## NH3 + F → NH2 + HF reaction with all species adsorbed on Al/Co-terminated CoAl(110)
harmonic transition-state theory on r2SCAN+rVV10//rev-vdW-DF2 results
remark: the same calculation in rev-vdW-DF2 missed its lab check on barriers; a lower minimum lies just before the saddle; the slab's lower magnetic state isn't used
log10 of the forward rate constant in s⁻¹ (200 °C, per site at unit coverages): -0.9
log10 of the forward rate constant in s⁻¹ (300 °C, per site at unit coverages): 1.4
log10 of the forward rate constant in s⁻¹ (400 °C, per site at unit coverages): 2.9

## gas-phase dissociative ionization e⁻ + Co(CO)2(NO)(CNMe) → Co(CO)(NO)(CNMe) + CO⁺ + 2 e⁻, CNMe: methyl isocyanide
PBE0-D3(BJ)//ωB97X-D3(BJ) results
remark: not checked against measurements
thermochemical threshold energy at 0 K: 15.38 eV

## hydroxylated monoclinic ZrO2(001) with 7.5 bridging OH/nm², reaction O-H* + HfCl4 → O-HfCl3* + HCl (first ligand exchange), lateral cell area of 1.07 nm²
RPBE//r2SCAN+rVV10 results
remark: not checked against measurements
adsorption energy before reaction (negative if bound): -0.59 eV
reaction energy (from the separated reactants to the separated products): 0.11 eV
reaction energy (from the separated reactants to the separated products, at the best site found): -0.58 eV
reaction energy (from the separated reactants to the adsorbed products, before desorption): 0.27 eV
desorption energy of the gaseous product: -0.16 eV

## bare Cu(111) following nitrogen adsorption, 18.2 × 10¹⁴ cm⁻² N added, A = 0.66 nm² per surface cell
r2SCAN+rVV10 results
remark: a rebuilt layer, which a real surface needn't reach; from a provisional projection
mean ICOHP of the intact back bonds to Cu before the modification (lifted surface Cu bonded to 2 N of the added atoms): -0.86 eV
mean ICOHP of the intact back bonds to Cu after the modification (lifted surface Cu bonded to 2 N of the added atoms): -0.49 eV

## quartz (silica) (P3221, trigonal), boron–germanium defect pair (B_Si–Ge_Si), charge +1, spin 1, about C1 symmetry, nucleus: O with 1 B at 1.41 Å and 1 Si at 1.66 Å, 2.2 Å from the atom with the most spin
DD-PBE0 on HSE06 geometries results
remark: HSE06, which gave the structure, may spread the hole too far
isotropic ¹⁷O hyperfine coupling a: -31.6 MHz
axial ¹⁷O hyperfine coupling b (A∥ = a + 2b): -23.0 MHz
quadrupole coupling eQVzz/h of ¹⁷O: 5.79 MHz
net spin on the atom (in its Voronoi cell): 0.282 electrons

## bulk GaAs (F-43m) in which 1.56% of the arsenic sites are occupied by tellurium (impurity density 3.4×10²⁰ cm⁻³), periodic neutral impurities, r2SCAN lattice of the undoped host, spin-orbit coupling neglected
TASK on r2SCAN geometries results
remark: not checked against measurements
dopant scattering potential for electrons (rms matrix element times cell volume, between states 0.96 Å⁻¹ apart and 0.43 eV from the band edge): 32 eV Å³

## the second intermediate in the aqueous cleavage of the Ga-P bond of GaCl2(H2O)-PH2 (a cluster model of GaP) by HCl, 3 further explicit waters, etchant at 1 mol/L, its parts already together, a path on which the metal first binds the new group; at this point: with the bond whole and a new group other than water on the metal
ωB97M-V/SMD//B3LYP-D4 results
Ga-P Wiberg bond order (bond to the leaving group): 0.51
intrinsic atomic orbital charge on the central Ga: 0.76 e
intrinsic atomic orbital charge on the leaving P: 0.26 e

## S_Cu at the (112)[1-10] symmetric tilt grain boundary in θ-CuAl2, one impurity atom per 0.83 nm²
RPBE results
remark: not checked against measurements; the fracture surfaces are metastable
Rice-Wang change in the work of separation per solute atom (negative if embrittling) (solute at its most stable site on either fracture surface): -2.46 eV

## missing O atom with S added, near the boundary of amorphous HfO2 on amorphous In2O3, in the amorphous HfO2, 1.0 Å away from interface 1
DFT-HSE06 results
remark: one site in one model; a metastable level; this method missed its lab check
transition level above valence band of amorphous In2O3 (+4/+3): 1.62 eV
transition level above valence band of amorphous In2O3 (+3/+2): 0.47 eV
transition level above valence band of amorphous In2O3 (+1/0): 0.92 eV

## single gas-phase pair of neutral Si and Au atoms, pair energy minus the sum of the isolated-atom energies, lowest state found
scalar-relativistic r2SCAN results
remark: not checked against measurements
interaction energy (0.25 Å apart): 10294.7 eV
interaction energy (0.3 Å apart): 6593.2 eV
interaction energy (0.35 Å apart): 4438.0 eV
interaction energy (0.4 Å apart): 3092.0 eV
interaction energy (0.45 Å apart): 2199.0 eV
interaction energy (0.5 Å apart): 1591.9 eV

## tungsten carbide (WC) (P-6m2, hexagonal), unsupported (0001) film with a thickness of 0.99 nm, made, 7 atomic layers thick, W-terminated top and bottom, current in the [1-100] direction at 300 K
RPBE on rescaled r2SCAN geometries results
remark: not checked against measurements
ballistic conductance per width: 6.26 G₀/nm
ballistic conductance per cross-sectional area: 0.485 ×10¹⁵ S/m²
ratio to the bulk's ballistic conductance per area: 1.76
ratio to the bulk's conductivity (at the same constant relaxation time): 1.75

## In-Ga-Zn oxide (amorphous, 3:1:2 metal atomic ratio), O atom (bonded to 3 In and 1 Zn; 3.39 Å from the defect) at an O vacancy (charge 0; the missing O was bonded to 1 In, 1 Ga and 2 Zn; nearest metals Ga at 1.7 Å, Zn at 1.8 Å, Zn at 1.9 Å, In at 2.6 Å and Ga at 3.3 Å)
DFT-r2SCAN results
remark: such values missed their lab check; a learned potential made the glass
quadrupole coupling C_Q of ¹⁷O: -2.46 MHz
field-gradient asymmetry η: 0.88

## bare monoclinic HfO2(-111), ordered monolayer of the alcohol C4H10O (R-OH → RO* + H*, R = butyl, H* on a surface anion), 2.29 molecules per nm², 1 per cell
optB88-vdW on rev-vdW-DF2 geometries results
remark: this kind of calculation missed its lab check; such changes were mostly too negative
change in work function on coating (the step in the vacuum level, with no band bending): -0.70 eV

## HF/Si(100) at a coverage of 3.4 HF per nm², starting from the clean p(2×2) buckled-dimer surface, reaction HF(g) → HF(surface, split or whole), A = 1.18 nm² per surface cell
HSE06//r2SCAN+rVV10 results
remark: r2SCAN+rVV10 missed its lab check on metals
mean reaction energy (from zero up to this coverage): -3.00 eV
mean reaction energy (from 1.7 per nm² up to this coverage): -3.03 eV

## vacancy-compensated In-doped ZrO2 (monoclinic, P21/c) with 12.5% In on cation sites and 3.12% vacancies on O sites, relaxed lattice parameters and positions (zero stress), one Zr28In4O62 SQS, no configurational averaging
r2SCAN+rVV10 results
mean static permittivity (at fixed strain): 18.7
lowest principal static permittivity (at fixed strain): 16.1
middle principal static permittivity (at fixed strain): 19.1
highest principal static permittivity (at fixed strain): 20.8

## CHNH adsorbate on the Si termination of TiSi(210) (axis convention b < c < a)
rev-vdW-DF2 results
net Bader charge on the adsorbate: -1.34 e
work function change on adsorption (one adsorbate per 0.97 nm²): -0.33 eV
highest harmonic wavenumber of the adsorbate: 3346 cm-1

## reaction of adsorbed NH3 with adsorbed Cl to give adsorbed NH2 and adsorbed HCl on Al-terminated γ-TiAl(110)
harmonic transition-state theory on r2SCAN+rVV10//rev-vdW-DF2 results
remark: the same calculation in rev-vdW-DF2 missed its lab check on barriers; the slab's lower magnetic state isn't used
log10 of the backward rate constant in s⁻¹ (300 °C, per site at unit coverages): 7.7

## dissociative electron attachment to gas-phase SiFClBrI yielding SiClBrI⁻ + F
ωB97M-V//ωB97X-D3(BJ) results
remark: not checked against measurements
thermochemical threshold energy at 0 K: 3.19 eV

## the reaction SiI2OC(CH3)(CHC(CH3)(O))* → acac* + SiI2* on Si-terminated IrSi(011) (axes b < a < c), acac: acetylacetonate
r2SCAN+rVV10//rev-vdW-DF2 results
remark: not checked against measurements
reaction energy (each species adsorbed separately): -0.10 eV

## In-Ga-Zn oxide (amorphous, 4:1:1 metal atomic ratio), Zn atom (bonded to 4 O at 1.94 to 2.03 Å), sample 3, generated by quenching, no defect introduced
r2SCAN with semicore states results
remark: such values missed their lab check; a learned potential made the glass
quadrupole coupling C_Q of ⁶⁷Zn: 23.4 MHz

## ordered Hf0.5Zr0.5O2 (P-1, triclinic), nitrogen at an interstitial site, ordered phase of the alloy
r2SCAN with HSE06 band edges results
remark: a lower state may be missing; the guest may have taken a host atom's site; the host's gap may be too narrow
transition level above valence band (-1/-3): 3.50 eV
transition level below conduction band (-1/-3): 1.87 eV

## In-Ga-Zn oxide (amorphous, 1:3:2 metal atomic ratio), O atom (bonded to 2 Ga and 1 Zn; 3.14 Å from the defect) at an O vacancy holding two H (charge 0; as two H on metals; the missing O was bonded to 2 In and 1 Ga; nearest metals In at 1.8 Å, Ga at 1.8 Å, In at 2.3 Å, Ga at 3.1 Å and Ga at 3.2 Å)
DFT-r2SCAN results
remark: such values missed their lab check; a learned potential made the glass
quadrupole coupling C_Q of ¹⁷O: 4.79 MHz
field-gradient asymmetry η: 0.41

## FeSi-type ruthenium monosilicide, chromium at an interstitial site
DFT-r2SCAN results
remark: this charge state isn't settled
distance from the Cr atom to its nearest neighbour, Si (charge +2): 2.15 Å

## antiparallel bilayer of CdI2-type ZnCl2 on H-MoTe2 midway between AbA BaC and AbA CbA stacking, registry given bottom first, anions in caps, strained to a shared lattice constant a
rev-vdW-DF2 results
remark: not checked against measurements; sensitive to the choice of valence shells
energy relative to AbA BaC stacking: 13.56 meV per unit cell
interlayer spacing between the facing atomic planes: 3.472 Å